Computed values

r2SCAN run on LaAg2AlIn (P4/mmm, no. 123), 2 + 2 superlattice finished: average volume per atom = 23.1 Å³/atom